At the one-shot HSE06 on r2SCAN+rVV10 orbitals and geometries level, a substrate-free film with 6 layers of cations cut parallel to (001) from a theta-phase Al₂O₃ crystal (C2/m) (orientation referred to a 11.8 Å × 2.9 Å × 5.6 Å cell, 2×1 periodic cell, after adsorption of 2 NH₃ per 34 Å² on each face) (remark: not checked against measurements; sensitive to the arrangement of H) shows an ionization energy shift with respect to the bare film (referenced to the bulk band edge, average of both faces) of -4.00 eV.
At the one-shot HSE06 on r2SCAN+rVV10 orbitals and geometries level, a freestanding (101)-oriented Hf₀.₅Zr₀.₅O₂ thin film 8 cation layers thick, cut from the ferroelectric orthorhombic Pca2_1 phase (P ∥ c, Hf/Zr layer-ordered, ε = +1.5% biaxial, 1 OH⁻ on the +P face and 1 H⁺ on the −P face per 38 Å²) (remark: not checked against measurements; the bare film is only metastable; sensitive to the arrangement of H) shows an ionization energy shift with respect to the bare film (referenced to the bulk band edge, average of both faces) of 0.15 eV.
According to r2SCAN+rVV10, a freestanding (101)-oriented HfO₂ thin film 8 cation layers thick, cut from the ferroelectric orthorhombic Pca2_1 phase (polar axis along c, N-for-O substitution on the positive face and H⁺ adsorption on the negative face, 1 of each per 36 Å² cell) (remark: not checked against measurements; the bare film is only metastable; sensitive to the arrangement of H) has an ionization energy shift with respect to the bare film (referenced to the bulk band edge, average of both faces) of -0.32 eV.
At the one-shot HSE06 on r2SCAN+rVV10 orbitals and geometries level, an unsupported (001) slab of rutile GeO₂ (space group P42/mnm) containing 10 cation layers ((2×2) surface cell of 78 Å², 4 HF adsorbed per side) (remark: not checked against measurements; sensitive to the arrangement of H) shows an ionization energy shift with respect to the bare film (referenced to the bulk band edge, average of both faces) of 0.58 eV.